HSEsol gives In3GaSe3S in P3m1 (under -1.5% of biaxial strain in the (0001) plane (on the ordered crystal's own axes)) a theoretical largest energy gap near the Fermi level of 1.465 eV and a theoretical energy separation between the highest filled and lowest empty states of 1.465 eV.

hybrid DFT (HSE06) predicts that neutral interstitial oxygen in aluminum niobate (AlNbO4) in Pbcn (48-atom cell) has a theoretical largest energy gap near the Fermi level of 4.129 eV and a theoretical energy separation between the highest filled and lowest empty states of 4.129 eV.

hybrid DFT (HSE06) gives Sr substituting for Ba in KBa4Sb3O in Fmmm (1 in 16) a theoretical largest energy gap near the Fermi level of 1.671 eV and a theoretical energy separation between the highest filled and lowest empty states of 1.671 eV.

HSE06@PBE gives MgZn5O6 in P3m1 a theoretical largest energy gap near the Fermi level of 2.838 eV and a theoretical energy separation between the highest filled and lowest empty states of 2.838 eV.

r2SCAN+D4 predicts that a neutral In-on-Ga antisite in InGaSSe in P-6m2 (32-atom cell) has a theoretical largest energy gap near the Fermi level of 1.242 eV and a theoretical energy separation between the highest filled and lowest empty states of 1.242 eV.

HSE06@PBE gives NaH6Al3Se2O14 in R-3m a theoretical largest energy gap near the Fermi level of 5.421 eV and a theoretical energy separation between the highest filled and lowest empty states of 5.421 eV.

rev-vdW-DF2 gives an aluminum-on-silicon substitution in SiGe in R-3m (under -1% of biaxial strain in the (0001) plane ({111} on the underlying cubic axes), 7.14% Al) a theoretical largest energy gap near the Fermi level of 0.244 eV and a theoretical energy separation between the highest filled and lowest empty states of 0.000 eV. In the lab, Si0.5Ge0.5 (alloy, amorphous) shows an optical gap of 1.43 eV (film, hydrogenated a-Si,Ge:H, about 50 at.% Ge, magnetron sputtered, Tauc plot).

hybrid DFT (HSE06) gives neutral tin on the germanium site in Sn2GeSi in R3m (28-atom cell) a theoretical largest energy gap near the Fermi level of 0.468 eV and a theoretical energy separation between the highest filled and lowest empty states of 0.468 eV.

HSE06+D3(BJ)-ATM gives MgCuO3 in R-3 a theoretical largest energy gap near the Fermi level of 0.528 eV and a maximum spin magnetic moment on a single atom of 0.737 Bohr magnetons.

r2SCANh predicts that a neutral missing aluminum atom in spinel cadmium aluminate (28-atom cell) has a theoretical largest energy gap near the Fermi level of 2.360 eV, a theoretical energy separation between the highest filled and lowest empty states of 0.000 eV, a total spin moment ms of the cell of 3 Bohr magnetons and a maximum spin magnetic moment on a single atom of 0.412 Bohr magnetons.

mBJ gives a carbon-on-phosphorus substitution in Al4P3N in P-43m (1 in 12) a theoretical largest energy gap near the Fermi level of 1.211 eV and a theoretical energy separation between the highest filled and lowest empty states of 0.000 eV.

hybrid DFT (HSE06) predicts that a neutral Ta vacancy (site 2 of 2) in LiAgTa2O6 in R3 (40-atom cell) has a theoretical largest energy gap near the Fermi level of 2.257 eV, a theoretical energy separation between the highest filled and lowest empty states of 0.000 eV, a total spin moment ms of the cell of 1 Bohr magnetons and a maximum spin magnetic moment on a single atom of 0.580 Bohr magnetons.